Calculated properties

Ti3Pt in Pm-3n, no spin; r2SCAN meta-GGA; density: 8.88 g/cm³; cohesive energy: 5.62 eV/atom; states at Fermi level: 1.178 per eV per atom
thallium indium disulfide in R-3m; AFQMC on cohesion (against r2SCAN); correction by AFQMC to the cohesive energy: 0.16 eV per atom
ZrSnF6 in P2/c; the RPA on formation and cohesion (on r2SCAN's orbitals) (remark: from hcp Zr and white Sn); formation energy by the RPA: -3.29 eV per atom
YAsTe in Pnma, (102) slab; r2SCAN meta-GGA (remark: may be polar); surface energy: 0.70 J/m²
Li8TiO6 in R-3; HSE06 hybrid DFT; calculated band gap: 5.09 eV
Ti3GaC in Cmcm; PBEsol+DMFT at 600 K with a fixed double counting, paramagnetic; paramagnet's gap by DMFT: 0.0 eV; mass enhancement by DMFT: 1.18; electronic heat capacity coefficient γ by DMFT, per formula unit: 9.8 mJ/(mol K²); largest instantaneous local moment along one axis by DMFT: 1.59 μB; paramagnet's largest lasting local moment along one axis by DMFT: 0.12 μB
benitoite-type KCaP3O9; r2SCAN meta-GGA; density: 2.50 g/cm³; energy above competing phases: 1 meV/atom; cohesive energy: 5.39 eV/atom
MnPtAl in P6_3/mmc, (10-12) slab; r2SCAN meta-GGA; surface energy: 1.55 J/m²